Calculated properties

- Pb3Sn3Se2Te4 in Cm, No. 8: hybrid DFT (HSE06) theoretical E_gap 0.5 eV
- Cs2GeCl2At2 in I4/mmm, No. 139, on the lattice of Cs2SnCl2At2: SCAN theoretical E_gap 1.7 eV
- intermetallic TiCu2 in Cmcm, No. 63: HSEsol theoretical E_gap 0.0 eV
- Sn5C4O in Immm, No. 71: hybrid DFT (HSE06) theoretical E_gap 0.0 eV